When an Al substitutional on Zn complexed with a Na substitutional on Zn in zinc blende SZn (F-43m) (in the q = 0 charge state) is calculated with r²SCAN (remark: such values missed their lab check, which had only other elements), the initial-state shift in S 2p core-electron binding energy (ΔCEBE) from its perfect-crystal value, for a single atom 1.4 Å from the defect center is -0.29 eV, the average change in sulfur 2p binding energy from its perfect-crystal value for 2 atoms 3.0 Å from the defect center (initial-state approximation) is 0.37 eV, the average change in sulfur 2p binding energy from its perfect-crystal value for 2 atoms 3.2 Å from the defect center (initial-state approximation) is -0.78 eV, the initial-state shift in S 2p core-electron binding energy (ΔCEBE) from its perfect-crystal value, for a single atom 4.0 Å from the defect center is 0.38 eV, the initial-state shift in S 2p core-electron binding energy (ΔCEBE) from its perfect-crystal value, for a single atom 4.3 Å from the defect center is -0.86 eV and the average change in zinc 2p binding energy from its perfect-crystal value for 2 atoms 5.0 Å from the defect center (initial-state approximation) is 0.19 eV.